First-principles data

N vacancy in alpha-P3N5 in C2/c (site 8f at 0.13 0.36 0.19) was studied in r²SCAN with HSE06 band edges (remark: further charges may be stable), where its zero-phonon line for hole capture in charge state -1 equals 2.54 eV, its relaxation energy for hole capture in charge state -1 equals 0.95 eV, its ⟨ħω⟩ (h⁺ capture, initial q = -1) equals 80 meV, its lower bound to the Huang-Rhys S factor for hole capture at a centre in charge state -1 equals 11.9, its classical hole capture barrier (q = -1) equals 0.66 eV and its luminescence peak if a centre of charge -1 captures a hole radiatively equals 1.59 eV.
Si on Mg's site in Cu2MgSiS4 in Pmn21 was studied in r²SCAN with HSE06 band edges (remark: further charges may be stable), where its zero-phonon line (ZPL) for electron capture at q = +1 equals 1.99 eV, its reorganization energy for electron capture by the q = +1 defect equals 0.56 eV, its ⟨ħω⟩ (e⁻ capture, initial q = +1) equals 35 meV, its lower-bound estimate of the Huang–Rhys parameter S for electron trapping in charge state +1 equals 16.0, its classical electron capture barrier ΔEb (initial charge +1) equals 0.90 eV and its Eem (radiative e⁻ capture, initial charge +1) equals 1.43 eV.
Within r²SCAN with HSE06 band edges, interstitial H in cubic BaF2 in Fm-3m is found to have a zero-phonon line for hole capture in charge state -1 of 5.22 eV, a relaxation energy for hole capture in charge state -1 of 1.59 eV, a ⟨ħω⟩ (h⁺ capture, initial q = -1) of 31 meV, a lower bound to the Huang-Rhys S factor for hole capture at a centre in charge state -1 of 51.4, a classical hole capture barrier (q = -1) of 2.06 eV and a luminescence peak if a centre of charge -1 captures a hole radiatively of 3.62 eV.
Ni on Cu's site in BiCuS2 in Pnma was studied in r²SCAN+rVV10 with HSE06 band edges, where its zero-phonon line (ZPL) for electron capture at q = +1 equals 0.67 eV, its reorganization energy for electron capture by the q = +1 defect equals 0.13 eV, its ⟨ħω⟩ (e⁻ capture, initial q = +1) equals 20 meV, its lower-bound estimate of the Huang–Rhys parameter S for electron trapping in charge state +1 equals 6.6, its classical electron capture barrier ΔEb (initial charge +1) equals 0.54 eV and its Eem (radiative e⁻ capture, initial charge +1) equals 0.54 eV.